Computed values

## monoclinic Au5Li6Zn in C2/m
r2SCAN results
resistivity times mean free path along worst axis: 13.8 ×10⁻¹⁶ Ω m²

## monoclinic Ag3NpSe4 in C2/m
r2SCAN results
resistivity times mean free path along worst axis: 57.4 ×10⁻¹⁶ Ω m²
spin polarisation of current: 1 %

## tetragonal CoFeLaSi2 in I-4m2
r2SCAN results
resistivity times mean free path along worst axis: 23.6 ×10⁻¹⁶ Ω m²

## monoclinic PS2SnY4 in P2/m
r2SCAN results
resistivity times mean free path along worst axis: 25.6 ×10⁻¹⁶ Ω m²

## monoclinic Al3N3Ti4Y2 in C2/c
r2SCAN results
resistivity times mean free path along worst axis: 41.5 ×10⁻¹⁶ Ω m²

## FeCoPt2 in P4/mmm
r2SCAN results
resistivity times mean free path along worst axis: 11.1 ×10⁻¹⁶ Ω m²
spin polarisation of current: 56 %

## orthorhombic AuBaCa in Pbca
r2SCAN results
resistivity times mean free path along worst axis: 54.5 ×10⁻¹⁶ Ω m²

## orthorhombic GaMg in Cmcm
r2SCAN results
resistivity times mean free path along worst axis: 20.1 ×10⁻¹⁶ Ω m²

## tetragonal AgNi2Y2 in P4/mbm
r2SCAN results
resistivity times mean free path along worst axis: 16.7 ×10⁻¹⁶ Ω m²

## hexagonal Bi2MnSc6 in P-62m
r2SCAN results
resistivity times mean free path along worst axis: 65.0 ×10⁻¹⁶ Ω m²
spin polarisation of current: 9 %

## tetragonal LaRhSc2 in P4/mmm
r2SCAN results
resistivity times mean free path along worst axis: 41.1 ×10⁻¹⁶ Ω m²

## Cu2Ag5Zn4 in C2/m
r2SCAN results
resistivity times mean free path along worst axis: 10.8 ×10⁻¹⁶ Ω m²